1. bare θ-TaN(0001), ending in Ta, ordered monolayer of the thiol C8H18S (R-SH → RS* + ½ H2, R = octyl), surface density 4.48 molecules per nm², 1 in each cell: rev-vdW-DF2 (remark: this kind of calculation missed its lab check) molecular layer thickness, taken as the vertical distance from the uncoated surface's top atom to the layer's top atom, H not counted 9.6 Å
2. α-cristobalite SiO2(101) surface with 4.9 single silanol groups per nm², gain peak (mostly the symmetric C-H stretch of CH3 bonded to C) in the infrared difference spectrum (after less before, reacting groups only, field normal to the surface, 20 cm-1 line width) of the step O-H* + Hf(MeCp)2Me(OMe) → O-Hf(MeCp)Me(OMe)* + MeCpH, 1.6 nm² surface cell: r2SCAN+rVV10 (remark: not checked against measurements; the product may have lower forms) integrated absorption intensity A gained per cell, as for one IR line of equal height 18 km/mol
3. pristine Mo(110), Br atom (bonded to Ti, and to 3 Mo of the surface; one of 2 alike) of intact adsorbed TiBr4, surface coverage 0.89 nm⁻²: r2SCAN ΔSCF on r2SCAN+rVV10 geometries (remark: its lab check passed, but had no case like this; partly dissociated, with a bond stretched by over 18%; at best metastable, as a reacted form is lower) BE(Br 3d5/2) relative to the Fermi edge with single-line experimental calibration 69.91 eV
4. wurtzite AlN (P63mc), C on N's site next to Zn on Al's site, charge -1, spin 1/2, about C3v symmetry, nucleus: N with 3 Al at 1.85 to 1.86 Å and 1 Zn at 2.00 Å, 3.3 Å from the atom with the most spin, mean of 3 alike: HSE06 ¹⁴N isotropic hyperfine coupling constant 4.72 MHz, axial part b of the ¹⁴N hyperfine interaction (A∥ = a_iso + 2b) 2.30 MHz, ¹⁴N NQCC 0.59 MHz, electric field gradient asymmetry parameter 0.57, net unpaired spin inside the atomic Voronoi polyhedron 0.042 electrons, PAW-sphere s spin population of the atom 0.002 electrons
5. a-InZnO (In:Zn = 1:3), Zn atom (neighbours O at 1.99, 2.00 and 2.02 Å; H at 1.55 Å; nearest metal Zn at 2.93 Å; 1.55 Å from the defect) at interstitial H (charge -1; as H on metal; nearest metals Zn at 1.5 Å, Zn at 1.8 Å, Zn at 2.1 Å, Zn at 2.7 Å and Zn at 3.1 Å): HSE06 on r2SCAN geometries (remark: such values missed their lab check; a learned potential made the glass; usually not the lowest form at this charge) ⁶⁷Zn quadrupolar coupling constant C_Q -16.5 MHz, quadrupolar asymmetry parameter ηQ 0.61
6. amorphous Ga-Zn oxide (Ga:Zn = 5:1), O atom (bonded to 3 Ga; 3.14 Å from the defect) at interstitial H (charge -1; as a hydroxyl; nearest metals Ga at 2.3 Å, Ga at 2.6 Å, Ga at 2.7 Å, Zn at 3.0 Å and Ga at 3.2 Å): LAK on r2SCAN geometries (remark: such values missed their lab check; a learned potential made the glass; metals trap two of the electrons; includes a lasting rearrangement of the glass) electric quadrupole coupling constant C_Q of the O-17 nucleus 5.09 MHz
7. the product complex of the gas-phase ligand exchange Ni(acac)2 + SiH2I2 → Ni(acac)I + SiH2IOC(CH3)(CHC(CH3)(O)), triplet; acac: acetylacetonate: ωB97X-D3(BJ) length of the additional Ni-I bond between the two reactants 2.62 Å, Mayer bond order (MBO) of the additional Ni–I bond linking the reactants 0.61, net Hirshfeld charge on the first reactant moiety 0.21 e, net unpaired spin population on the atoms from the first reactant 1.84
8. interstitial indium near the interface between amorphous Al2O3 and the underlying amorphous InGaZn4O7, 4.5 Å into the amorphous Al2O3 from interface 2, bonded to 6 O at charge +3, bonded to 1 Al + 1 O at charge +1, Fermi level at the VBM of amorphous InGaZn4O7, against tetragonal In: HISS (remark: one site in one model; a hybrid's energy for a metal is a doubtful reference; not checked against measurements) E^f (q = +3) -8.21 eV, E^f (q = +2) -3.91 eV, E^f (q = +1) -0.73 eV